Computed values

| formula | symmetry | theory | result |
|---|---|---|---|
| CuAl(SO<sub>4</sub>)<sub>2</sub>Cl·14H<sub>2</sub>O | P-1 | r2SCAN+rVV10 | calculated band gap 1.74 eV |
| KSrNpBr6 | P-31c | r2SCAN+rVV10 | electron density of states mass 22 m_e; effective density of conduction states at 300 K 2.5e+21 per cm³; distance to the next conduction band of its spin 0.00 eV; hole density of states mass 16 m_e; effective density of valence states at 300 K 1.6e+21 per cm³; distance to the next valence band of its spin 0.00 eV |
| Li4Sm3DyTe8 | R-3m, rhombohedral | r2SCAN+rVV10 | volume 29.1 Å³ per atom |
| Ca<sub>2</sub>Au<sub>3</sub>Zn<sub>6</sub> | P-62m | DFT-r2SCAN | volume 19.2 Å³ per atom |
| LiTaIrGa | F-43m | DFT-r2SCAN | calculated least direct gap 1.73 eV; calculated band gap with spin-orbit coupling 1.00 eV |
| RbPbScF<sub>6</sub> | Imma | r2SCAN+SOC | r2SCAN gap with the coupling 4.24 eV |
| Sr<sub>2</sub>CaAg<sub>3</sub> | P-3m1 | DFT-r2SCAN | permittivity at 633 nm (ε1) -0.10; permittivity at 633 nm (ε2) 8.7 |
| MoRh6Zn | P4/mmm | DFT-r2SCAN | interband ε2 (0.5 eV) 100; interband ε2 (0.75 eV) 79; interband ε2 (1 eV) 77; interband ε2 (1.25 eV) 68; interband ε2 (1.5 eV) 52; interband ε2 (2 eV) 56 |
| Sr<sub>2</sub>CaAu<sub>2</sub> | P4/mbm | DFT-r2SCAN | unscreened plasma energy of free electrons 2.95 eV; lowest plasmon 8.09 eV; plasmonic quality −ε1/ε2 at 633 nm 1.0; sunlight absorbed by an opaque piece 34 %; daylight through a 10 nm film 48 %; width of hyperbolic range 0.00 eV |
| TmRhAl | Pnma | DFT-r2SCAN | elastic constant (C11) 165 GPa; elastic constant (C12) 110 GPa; elastic constant (C13) 77.5 GPa; elastic constant (C22) 151 GPa; elastic constant (C23) 113 GPa; elastic constant (C33) 182 GPa |
| Cs<sub>3</sub>Na<sub>2</sub>HgF<sub>9</sub> | P-3m1 | DFT-r2SCAN | mean Bader charge (Cs) 0.92 e; mean Bader charge (Na) 0.90 e; mean Bader charge (Hg) 1.71 e; mean Bader charge (F) -0.70 e |
| Ti<sub>2</sub>VTe<sub>4</sub> | Cm | DFT-r2SCAN | sizes of spin moments (with spin-orbit coupling, V) 2.33 μB |
| La<sub>6</sub>RhIn<sub>2</sub> | P-62m | DFT-r2SCAN | net magnetic moment 0.00 μB per atom |
| UNpBr<sub>6</sub> | C2/m | r2SCAN+rVV10 | net magnetic moment 0.00 μB per atom |
| Pr<sub>2</sub>Hf<sub>2</sub>O<sub>5</sub>S<sub>2</sub> | I4/mmm | DFT-r2SCAN | mean Bader basin volume (Pr) 17.3 Å³; mean Bader basin volume (Hf) 10.9 Å³; mean Bader basin volume (O) 16.2 Å³; mean Bader basin volume (S) 25.5 Å³ |
| C15H17N5S2 | P-1 | r2SCAN+rVV10 shifted to the HSE06 gap | refractive index at long wavelengths 1.86; electronic permittivity 3.45; refractive index at 589 nm 1.93; birefringence at long wavelengths 0.275; birefringence at 589 nm 0.334; Abbe number 14 |
| VRhIr6 | P4/mmm | DFT-r2SCAN | colour CIELAB (L*) 88; colour CIELAB (a*) 0.00; colour CIELAB (b*) -1; colour CIELAB (C*) 1 |
| Na<sub>3</sub>PaHf<sub>2</sub>Te<sub>6</sub> | P-1 | r2SCAN+rVV10 | net magnetic moment 0.00 μB per atom |
| C<sub>12</sub>H<sub>10</sub>Br<sub>2</sub>Se<sub>2</sub> | P2<sub>1</sub> | r2SCAN+SOC | valence spin splitting 25 meV; conduction spin splitting 1 meV |
| Mg<sub>2</sub>ZnMoO<sub>6</sub> | R3 | DFT-r2SCAN | formation energy -2.37 eV per atom |
| KCuVBr5 | C2/c | r2SCAN+U+rVV10 | nearest neighbours (Cu–Br) 2.41 Å; nearest neighbours (V–Br) 2.54 Å; nearest neighbours (K–Br) 3.17 Å |
| C<sub>17</sub>H<sub>13</sub>ClN<sub>2</sub>O | P-1 | r2SCAN+rVV10 | hole mass (at 5° from b) 3.9 m_e; hole mass (at 8° from the normal to the bc plane) 5.0 m_e; hole mass (at 3° from the normal to the ab plane) 34 m_e |
| InF | Aem2 | r2SCAN+rVV10 | electron density of states mass 1.0 m_e; effective density of conduction states at 300 K 2.7e+19 per cm³; distance to the next conduction band 1.16 eV; hole mass 0.64 m_e; hole density of states mass 0.93 m_e; effective density of valence states at 300 K 2.2e+19 per cm³ |
| Fr<sub>2</sub>HBr | R-3m | DFT-HSE06 | calculated least direct gap 3.87 eV; calculated band gap with spin-orbit coupling 3.61 eV; calculated least direct gap with spin-orbit coupling 3.83 eV |